crystal	space group	functional	crystal density [g/cm^3]	nearest-neighbor distance averaged over all atoms [Å]	cell length a [Å]	lattice parameter c [Å]	average nearest-neighbor distance at the 4-coordinate Zn site [Å]
ZnLiSBr	P3m1	r²SCAN	3.521	2.381	3.885	6.648	2.390